DFT results

* 4H-SiC (P63mc), Ga on C's site, 4H polytype, hexagonal (h) C site, charge +2, 3 unpaired electrons, no free-carrier scattering, 1e20 defects/cm³: r2SCAN + T-matrix and Boltzmann transport (remark: this method missed its lab check on dopants that give free carriers; the defect's scattering is probably a little low; leaves out scattering by the defect's spin or reorientation) in-plane (⊥ c) lattice thermal conductivity at 300 K 173 W/mK, phonon thermal conductivity parallel to the c-axis at T = 300 K 153 W/mK
* diamond (C), Na on a lattice site, defect conc. 1E20/cm3, q = +1, 2 unpaired e⁻, excl. free-carrier scattering: PBEsol (partly with r2SCAN force constants) + T-matrix and Boltzmann transport (remark: the same calculation in r2SCAN missed its lab check on dopants that give free carriers; leaves out scattering by the defect's spin or reorientation; rough, as its spin state depends on the k-points; sensitive to a small gap between the defect's levels) lattice thermal conductivity (T = 300 K, boundary mean free path Λb = 20 nm) 62.0 W/mK, lattice thermal conductivity (T = 300 K, boundary mean free path Λb = 100 nm) 164 W/mK, lattice thermal conductivity (T = 300 K, boundary mean free path Λb = 1000 nm) 315 W/mK
* wurtzite AlN (P63mc), Ce on Al's site, charge +1, no free-carrier scattering, averaged over directions: r2SCAN + T-matrix and Boltzmann transport (remark: this method missed its lab check on dopants that give free carriers; the defect's scattering is probably a little low) κL at 300 K with 1 × 10¹⁷ defects/cm³ 340 W/mK, lattice thermal conductivity at 300 K for a defect concentration of 1 × 10¹⁸ cm⁻³ 318 W/mK, 300 K lattice thermal conductivity at a defect density of 1E19 cm-3 246 W/mK, lattice contribution to the thermal conductivity at 300 K with 1 × 10²⁰ defects per cm³ 109 W/mK, lattice thermal conductivity at 300 K for a defect concentration of 1 × 10²¹ cm⁻³ 27.4 W/mK
* ZnInGaO4 (R3m), Li on Zn's site, ordered model, charge -1, no free-carrier scattering, 1e20 defects/cm³, averaged over directions: HSE06 (partly with r2SCAN force constants) + T-matrix and Boltzmann transport (remark: the same calculation in r2SCAN missed its lab check on dopants that give free carriers; the defect's scattering is probably a little low; the real, disordered material conducts heat much less well) κL (300 K, defect IFC perturbation only) 23.0 W/mK
* monoclinic HfO2 (P2_1/c), Si atom occupying a Hf lattice site, q = -2, without scattering by free carriers, defect density 1e20 cm^-3, a < b < c setting: HSE06 (partly with r2SCAN force constants) + T-matrix and Boltzmann transport (remark: the same calculation in r2SCAN missed its lab check on dopants that give free carriers; the defect's scattering is probably a little low; the host's anharmonic force constants fit less well than usual) κph (∥ a, 300 K) 11.0 W/mK, lattice thermal conductivity along the b axis at 300 K 11.7 W/mK, lattice thermal conductivity perpendicular to the ab plane at 300 K 9.40 W/mK
* alpha-Al2O3 (R-3c), Ge on Al's site, charge +1, no free-carrier scattering, 1e20 defects/cm³, averaged over directions: r2SCAN + T-matrix and Boltzmann transport (remark: this method missed its lab check on dopants that give free carriers; the defect's scattering is probably a little low) κL (300 K, defect IFC perturbation only) 38.5 W/mK
* zinc-blende GaAs (F-43m), Si atom occupying a Ga lattice site, defect charge +1, concentration 1e20 cm⁻³, carrier-phonon scattering not included: r2SCAN + T-matrix and Boltzmann transport (remark: this method missed its lab check on dopants that give free carriers; the defect's scattering is probably a little low) κL (300 K, defect IFC perturbation only) 38.3 W/mK
* zinc-blende InP (F-43m), B on P's site, charge -2, no free-carrier scattering, 1e20 defects/cm³: r2SCAN + T-matrix and Boltzmann transport (remark: this method missed its lab check on dopants that give free carriers; the defect's scattering is probably a little low) κL (300 K, defect IFC perturbation only) 38.2 W/mK
* cubic BAs (F-43m), Si on B's site, charge +1, no free-carrier scattering: PBEsol (partly with r2SCAN force constants) + T-matrix and Boltzmann transport (remark: the same calculation in r2SCAN missed its lab check on dopants that give free carriers) κL at 300 K with 1 × 10¹⁷ defects/cm³ 1240 W/mK, lattice thermal conductivity at 300 K for a defect concentration of 1 × 10¹⁸ cm⁻³ 1160 W/mK, 300 K lattice thermal conductivity at a defect density of 1E19 cm-3 748 W/mK, lattice contribution to the thermal conductivity at 300 K with 1 × 10²⁰ defects per cm³ 281 W/mK, lattice thermal conductivity at 300 K for a defect concentration of 1 × 10²¹ cm⁻³ 103 W/mK